scalar-relativistic CCSD(T) run on pair of neutral In and Sb atoms in vacuum, lowest state found, impact parameter b = 0, vs. E_cm (remark: not checked against measurements; less sure, as one determinant describes the pair poorly) finished: minimum interatomic separation R_min in a collision at 300 eV = 0.993 Å